Task: estimate the HISS result for monoclinic ordered Cu5Sn0.5Ge0.5 (space group No. 12) (P = 3 GPa).
Answer: computed energy gap 0.0 eV

Task: estimate the HSE06 result for tetragonal LaPtZnAl2 (space group No. 107).
Answer: computed energy gap 0.0 eV

Task: estimate the mTASK result for tetragonal NaLiSe (space group No. 129) (remark: doubtful).
Answer: harmonic mean of the directional hole effective masses 0.861 m0

Q: What does PET-OMat-S (machine-learned potential) give for tetragonal MgYSn2 (space group No. 139)?
A: The bulk modulus is 54 GPa.

Task: estimate the GFN1-xTB (tight binding) result for tetragonal Pb3SnSeTe3 (space group No. 123) (biaxially strained by +1% in the (001) plane).
Answer: atomic volume 28 Å³/atom

Task: estimate the PBEsol result for Sc4Au3In (space group R-3m) (-2% biaxial strain in the (10-10) plane) (remark: without LO-TO splitting).
Answer: highest-frequency Γ mode without LO–TO splitting 228 cm⁻¹

Q: What does OFR2 give for W2IrRh (space group Cmmm)?
A: The computed energy gap is 0.0 eV.

Q: What does SCAN+rVV10 give for orthorhombic Al5N2P3 (space group No. 44)?
A: The computed energy gap is 0.3 eV.

Task: estimate the PBEsol result for trigonal RbAu3Te2 (space group No. 164) (remark: without LO-TO splitting).
Answer: highest-frequency Γ mode without LO–TO splitting 207 cm⁻¹

Task: estimate the r²SCAN result for orthorhombic Mg3Hf2ZrPd6 (space group No. 71).
Answer: softest optical mode frequency at q = 0 (negative if unstable) 52.27 cm⁻¹

Task: estimate the r²SCAN result for monoclinic ordered Sc0.25In0.25Al0.5N (space group No. 10) (P = 6 GPa) (remark: without LO-TO splitting).
Answer: highest-frequency Γ mode without LO–TO splitting 702 cm⁻¹

Q: What does r²SCAN+SOC give for orthorhombic BeZnS2 (space group No. 31)?
A: The computed energy gap is 3.3 eV.

Task: estimate the r²SCAN result for NaLiRaSnSe4 (space group I-4) (+3.6% uniaxial strain along [001]).
Answer: static dielectric constant ε0 10

Task: estimate the HSE06 result for 4H-zinc sulfide ([0001] axis strained uniaxially by +1%).
Answer: unit cell dimension a 3.836 angstrom, c lattice constant 12.69 angstrom, ρ 4.001 g/cm³, average nearest-neighbor distance 2.357 angstrom, distance from zinc to the closest atom in its first coordination shell 2.356 angstrom and longest Zn bond length in the first coordination shell 2.369 angstrom
In experiments on unstrained ZnS (4H, P63mc), a = 3.82, c = 12.48 Å. In experiments on unstrained ZnS (wurtzite, P63mc), the density is 4.102 g/cm³.

Task: estimate the PBEsol result for monoclinic CsKScBiTe4 (space group No. 10) (remark: without LO-TO splitting).
Answer: highest-frequency Γ mode without LO–TO splitting 203 cm⁻¹

Task: estimate the WC+SOC result for tetragonal Ca2Cu (space group No. 139) (remark: doubtful).
Answer: N(E) within ~0.2 eV of EF 0.915 states/eV per atom